Computed values

formula & system & theory & shortest C–W distance between the molecule and the surface (C in the molecule, W in the surface) [Å] & largest C-H bond stretch on adsorption [%] & net QTAIM (Bader) charge of the adsorbed species [e] \\
\hline
clean W(110) surface & triisobutylaluminium adsorbed, surface cell area 1.48 nm² & r2SCAN+rVV10 & 2.57 & 5 & -0.10 \\